Calculated properties

r²SCAN run on Mo26Ga (Im-3m), no spin finished: ρ = 10.12 g/cc, cohesive energy (E_coh) = 5.54 eV atom⁻¹, total DOS at the Fermi energy = 0.496 per eV per atom
r²SCAN run on Cs4Au4Se7 (Pmc2_1), no spin finished: ρ = 6.03 g/cc, cohesive energy (E_coh) = 2.93 eV atom⁻¹
r²SCAN run on Sc3RhO6 (R-3) finished: ρ = 4.77 g/cc, energy relative to competing phases = 5 meV atom⁻¹, cohesive energy (E_coh) = 6.57 eV atom⁻¹
GGA-PBEsol run on ZrAuGa2 (P4/mmm) finished: ρ = 10.39 g/cc, energy relative to competing phases = -24 meV atom⁻¹, total DOS at the Fermi energy = 0.34 per eV per atom
r²SCAN run on Pb3TiO5 (P2_1/m) finished: ρ = 8.36 g/cc, energy relative to competing phases = 10 meV atom⁻¹, cohesive energy (E_coh) = 5.00 eV atom⁻¹
r²SCAN run on CaSiH (R-3m) finished: ρ = 2.15 g/cc, energy relative to competing phases = 24 meV atom⁻¹, cohesive energy (E_coh) = 3.56 eV atom⁻¹, total DOS at the Fermi energy = 0.13 per eV per atom
r²SCAN+U+rVV10 run on 4H-strontium manganite finished: ρ = 5.49 g/cc, energy relative to competing phases = -41 meV atom⁻¹
GGA-PBEsol run on CuSn2As3 (Cc) finished: ρ = 5.76 g/cc, energy relative to competing phases = 28 meV atom⁻¹, total DOS at the Fermi energy = 0.06 per eV per atom
r²SCAN run on Cu2HgSnTe4 (I-42m) finished: ρ = 6.52 g/cc, energy relative to competing phases = 0 meV atom⁻¹, total DOS at the Fermi energy = 0.03 per eV per atom [lab value: density 6.66 g/cm³ (tetragonal, directly measured density)]
r²SCAN run on Pt5Cu4 (I4/mmm) finished: ρ = 16.44 g/cc, energy relative to competing phases = 56 meV atom⁻¹, cohesive energy (E_coh) = 5.01 eV atom⁻¹, total DOS at the Fermi energy = 0.55 per eV per atom
r²SCAN run on Pr4Pt3Te (Cmcm) finished: ρ = 9.88 g/cc, energy relative to competing phases = 51 meV atom⁻¹, total DOS at the Fermi energy = 0.66 per eV per atom
r²SCAN run on In3GaP4 (P-43m) finished: ρ = 4.60 g/cc, energy relative to competing phases = 19 meV atom⁻¹, cohesive energy (E_coh) = 3.34 eV atom⁻¹
r²SCAN run on V54Be (P4/mmm), no spin finished: ρ = 6.29 g/cc, cohesive energy (E_coh) = 4.61 eV atom⁻¹, total DOS at the Fermi energy = 1.399 per eV per atom
r²SCAN run on NaTbSe4 (P4/nbm) finished: ρ = 5.67 g/cc, energy relative to competing phases = 39 meV atom⁻¹
r²SCAN+rVV10 run on ScNbN2 (P4/mmm) finished: ρ = 6.37 g/cc, energy relative to competing phases = 175 meV atom⁻¹, cohesive energy (E_coh) = 6.92 eV atom⁻¹, total DOS at the Fermi energy = 0.34 per eV per atom
r²SCAN run on HfCu (Cmcm) finished: ρ = 11.99 g/cc, energy relative to competing phases = 54 meV atom⁻¹, cohesive energy (E_coh) = 5.29 eV atom⁻¹, total DOS at the Fermi energy = 0.88 per eV per atom